Calculated properties

We ran HSE06 on strontium magnesium zinc selenide (SrMgZn₃Se₅) (P2₁3) and found that its calculated smallest direct band-gap energy Eg,dir is 2.70 eV.
We ran HSE06 on lithium aluminum molybdenum nitride (LiAlMo₂N₄) (Pnnm) and found that its calculated smallest direct band-gap energy Eg,dir is 2.28 eV.